DFT results

| Crystal | Space group | Functional | Result |
|---|---|---|---|
| HfMo2O8 | P-3m1 | r2SCAN meta-GGA | high-frequency dielectric constant ε_∞ 3.53; lowest optical phonon frequency ω_opt(Γ) 38 1/cm; highest optical phonon frequency for q → 0 including the nonanalytic term 1024 1/cm |
| La2Ti3O9 | P-3c1 | r2SCAN meta-GGA | high-frequency dielectric constant ε_∞ 5.92; lowest optical phonon frequency ω_opt(Γ) 57 1/cm; highest optical phonon frequency for q → 0 including the nonanalytic term 861 1/cm; mean polar phonon frequency 60 1/cm |
| CdNa2Se2 | #156 | r2SCAN meta-GGA | high-frequency dielectric constant ε_∞ 5.33 |
| ZrMgAc2O6 | #14 | r2SCAN meta-GGA | high-frequency dielectric constant ε_∞ 4.27; lowest optical phonon frequency ω_opt(Γ) 66 1/cm; highest optical phonon frequency for q → 0 including the nonanalytic term 689 1/cm; mean polar phonon frequency 159 1/cm |
| K3Sc2V3O12 | Ia-3d | DFT (PBEsol) | high-frequency dielectric constant ε_∞ 4.08; lowest optical phonon frequency ω_opt(Γ) 75 1/cm; highest optical phonon frequency for q → 0 including the nonanalytic term 918 1/cm; wavenumber span over which the real part of the dielectric function ε_1 is negative, within 770 to 1250 cm⁻¹ 124 1/cm |
| Li3GaF6 | R3 | DFT (PBEsol) | high-frequency dielectric constant ε_∞ 2.17; lowest optical phonon frequency ω_opt(Γ) 150 1/cm; highest optical phonon frequency for q → 0 including the nonanalytic term 609 1/cm; mean polar phonon frequency 243 1/cm |
| vacancy-ordered double perovskite Cs2SnBr6 | Fm-3m | r2SCAN meta-GGA | high-frequency dielectric constant ε_∞ 3.38 |
| ThC2N4 | #139 | r2SCAN meta-GGA | high-frequency dielectric constant ε_∞ 4.65; lowest optical phonon frequency ω_opt(Γ) 172 1/cm; highest optical phonon frequency for q → 0 including the nonanalytic term 2251 1/cm |
| K2SeS2 | Cmc21 | r2SCAN meta-GGA | high-frequency dielectric constant ε_∞ 4.57 |
| BeP2O6 | #41 | r2SCAN meta-GGA | high-frequency dielectric constant ε_∞ 2.06 |
| KSbO3 | R-3 | r2SCAN meta-GGA | high-frequency dielectric constant ε_∞ 3.02; lowest optical phonon frequency ω_opt(Γ) 132 1/cm; highest optical phonon frequency for q → 0 including the nonanalytic term 671 1/cm |
| PaScBa2O6 | #87 | r2SCAN meta-GGA | high-frequency dielectric constant ε_∞ 4.32; lowest optical phonon frequency ω_opt(Γ) -13 1/cm; highest optical phonon frequency for q → 0 including the nonanalytic term 756 1/cm |
| Ti2NdNaO6 | #2 | r2SCAN meta-GGA | high-frequency dielectric constant ε_∞ 5.60; frequency of the lowest-lying optical mode 55 1/cm; highest optical phonon frequency for q → 0 including the nonanalytic term 871 1/cm; maximum principal value of the titanium Born effective charge tensor 8.14 e; maximum principal refractive index n_max 2.39 |
| FeP4 | #14 | r2SCAN meta-GGA | high-frequency dielectric constant ε_∞ 17.37; frequency of the lowest-lying optical mode 176 1/cm; highest optical phonon frequency for q → 0 including the nonanalytic term 529 1/cm; average Born effective charge of Fe -4.73 e; maximum principal refractive index n_max 4.27 |
| NbAu3Se4 | #215 | r2SCAN meta-GGA | high-frequency dielectric constant ε_∞ 8.12 |
| Sc2Se3 | C2/m | r2SCAN meta-GGA | high-frequency dielectric constant ε_∞ 8.46; frequency of the lowest-lying optical mode 98 1/cm; highest optical phonon frequency for q → 0 including the nonanalytic term 312 1/cm; maximum principal refractive index n_max 2.95; maximum principal value of the scandium Born effective charge tensor 6.83 e |